Computed values

When the Ir_Zr defect in cubic zirconium vanadate [Pa3̄] (on 1 of 4 sublattice sites) is calculated with r2SCAN, the total spin magnetic moment of the cell is 1 μB and the largest atomic spin magnetic moment is 0.485 μB.
When a neutral Ti-on-Zr antisite (site 2 of 2) in Zr3Ti2N5 [I4/mmm] (50-atom cell, from the pure elements) is calculated with r2SCAN, the formation enthalpy is 0.08 eV.
We ran rev-vdW-DF2 on Ca₂Fe₂P₂CN [Imma] and found that its magnetic moment per atom is 0.25 μB/atom.
When a (100)-oriented NbPt₂ surface [Immm] (4.2-Å-thick slab) is calculated with r2SCAN, the average nearest-neighbor distance is 2.666 Å, the film thickness (nucleus to nucleus) is 2.710 Å and the smallest interatomic separation is 2.472 Å.
We ran HSE06 on the (001) surface of CdSn4Se5 [I4/mmm] (14.7 Å film) (remark: doubtful: this k-mesh is coarse for a metal) and found that its work function is 4.21 eV.
When a (001)-oriented Ta₅NbMo₆ surface [Immm] (20.3-Å-thick slab) is calculated with vdW-DF3-opt2 (remark: doubtful: it includes the strain energy of another functional's geometry), the γ_surf is 3.03 J/m^2.
When a (001)-oriented Nb₁₁W surface [Immm] (9.8-Å-thick slab) is calculated with HSE06, the work function is 3.53 eV.
We ran LDA on a (001)-oriented IrIn₂O₆ surface [Pnnm] (17.4-Å-thick slab) and found that its near-Fermi-level density of states (DOS, window half-width ≈ 0.2 eV) is 0.603 states/eV per atom.
When CaH₄O₂BrCl [Cm] is calculated with PBEsol, the E_form is -1.52 eV atom⁻¹.
We ran HSE06 on the Ga_Hg defect in AgCuHgSiSe₄ [I4̄] (on 1 of 4 sublattice sites) and found that its theoretical widest band gap in the vicinity of the Fermi level is 0.252 eV and its theoretical energy gap between occupied and unoccupied states is 0.000 eV.
We ran MS-B86bl on the Bi_Cd defect (site 2 of 2) in BeCd₃O₄ [Pmn2₁] (on 1 of 12 sublattice sites) and found that its theoretical widest band gap in the vicinity of the Fermi level is 1.084 eV and its theoretical energy gap between occupied and unoccupied states is 0.000 eV.
We ran r2SCAN on a (001)-oriented ZrTa₅Ru₆ surface [P2/m] (6.8-Å-thick slab) and found that its average nearest-neighbor distance is 2.673 Å, its film thickness (nucleus to nucleus) is 4.601 Å and its smallest interatomic separation is 2.605 Å.
We ran PBEsol on BeOsSi [I4mm] (remark: without LO-TO splitting) and found that its highest phonon wavenumber at q = 0 (without LO–TO splitting) is 582 1/cm.
We ran PBEsol on a (101̄0)-oriented InGa₃Al₂N₆ surface [P31m] (9.6-Å-thick slab) and found that its γ_surf is 2.06 J/m^2.
When Fe₅SbAs₃ [Imm2] is calculated with r2SCAN, the magnetic moment per atom is 1.43 μB/atom.
We ran PET-OMat-S (machine-learned potential) on Y₃Au₂Ge₄ [C2/m] and found that its shear modulus (VRH average) is 39.65 GPa, its aggregate Young's modulus Y (VRH) is 102.5 GPa, its νH is 0.293, its longitudinal sound speed in the polycrystalline material is 4.081 km/s, its aggregate shear-wave velocity VS is 2.210 km/s and its θD^el is 263.6 K.